* FeGaI<sub>6</sub> [No. 8], under 0.5 GPa: r²SCAN+D3(BJ) magnetic moment 0.62 μ_B/atom
* Co<sub>3</sub>Ge<sub>2</sub>S<sub>2</sub> [No. 166]: DFT-HSE06 magnetic moment 0.14 μ_B/atom
* C<sub>16</sub>H<sub>24</sub>Cl<sub>4</sub>CuN<sub>2</sub> [No. 5]: PBEsol+SOC magnetic moment 0.02 μ_B/atom
* NbVI<sub>6</sub> [No. 162], uniaxial strain ε = +1.5% along [11-20]: DFT-r2SCAN magnetic moment 0.25 μ_B/atom
* CoPt<sub>2</sub>Cu<sub>2</sub> [No. 164]: OFR2 magnetic moment 0.44 μ_B/atom
* PtFe<sub>5</sub> [No. 12], in the ferromagnetic phase: DFT-r2SCAN magnetic moment 2.45 μ_B/atom
* Co<sub>2</sub>Ag<sub>3</sub>Ni<sub>3</sub> [No. 38]: DFT (LDA) magnetic moment 0.61 μ_B/atom
* Fe<sub>2</sub>Ir<sub>3</sub> [No. 12], ↑↑↓ spin order: DFT-r2SCAN magnetic moment 0.41 μ_B/atom
* Hf<sub>3</sub>Ta<sub>2</sub>CrN<sub>6</sub> [No. 156]: DFT-HSE06 magnetic moment 0.19 μ_B/atom
* CrMoMn<sub>2</sub>Rh<sub>12</sub> [No. 139]: v2-sregTM magnetic moment 0.50 μ_B/atom
* rhombohedral lanthanum chromite, (10-10)-plane biaxial strain: -3%: DFT-PBEsol magnetic moment 0.00 μ_B/atom
* LiLa2FeO6 [R-3], -0.75% uniaxial strain along [0001]: HISS (remark: not the ground state) magnetic moment 0.30 μ_B/atom
* MgCr<sub>5</sub>S<sub>8</sub> [No. 216]: DFT (LDA) magnetic moment 1.13 μ_B/atom
* CuNiO<sub>2</sub> [No. 12], parallel magnetic moments: SOGGA magnetic moment 0.25 μ_B/atom
* Cs<sub>2</sub>KCrF<sub>6</sub> [No. 225]: DFT (LDA) magnetic moment 0.30 μ_B/atom
* B2 MnPd, (111)-plane biaxial strain: -2%: DFT-PBEsol (remark: not the ground state) magnetic moment 2.17 μ_B/atom
* RuNiSi [No. 129], cell parameters taken from PtNiSi: DFT-PBEsol magnetic moment 0.25 μ_B/atom
* ScMnSn [No. 62]: DFT-r2SCAN magnetic moment 0.00 μ_B/atom
* CeTeF [P63/mmc]: PBEsol+SOC magnetic moment 0.31 μ_B/atom
* ZrPd2Co [P4/mmm]: MS2 magnetic moment 0.21 μ_B/atom
* MnIrZn4 [C2/m]: DFT (LDA) magnetic moment 0.00 μ_B/atom
* Rb2LiMnH6 [P-3m1]: MS-B86bl magnetic moment 0.20 μ_B/atom
* CuFeBr<sub>2</sub>I<sub>2</sub> [No. 5]: HISS magnetic moment 0.00 μ_B/atom
* MnSe [P-3m1], +1% biaxial strain in the (0001) plane: LDA+U magnetic moment 0.00 μ_B/atom
* Ni<sub>3</sub>As<sub>2</sub>O<sub>8</sub> [No. 2]: DFT-HSE06 (remark: doubtful: two programs disagree under PBEsol) magnetic moment 0.31 μ_B/atom
* MnFe<sub>4</sub> [No. 12], (001)-plane biaxial strain: +2.4%: DFT-PBEsol magnetic moment 1.89 μ_B/atom
* FeNbGe<sub>2</sub> [No. 59], up-up-down-down magnetic structure: WC magnetic moment 0.00 μ_B/atom
* Ba<sub>2</sub>FeF<sub>6</sub> [No. 139], ferromagnetic (001) sheets with alternating magnetization: DFT-HSE06 magnetic moment 0.00 μ_B/atom
* Co3Pd [P-6m2]: DFT-PBEsol magnetic moment 1.35 μ_B/atom
* WCo<sub>5</sub> [No. 65], cell parameters taken from MnCo<sub>5</sub>: DFT-r2SCAN magnetic moment 0.92 μ_B/atom
* VFe<sub>2</sub> [No. 227]: LDA (VWN) (remark: doubtful) magnetic moment 0.30 μ_B/atom
* EuCu<sub>2</sub>Si<sub>2</sub> [No. 139]: PBEsol+SOC magnetic moment 1.32 μ_B/atom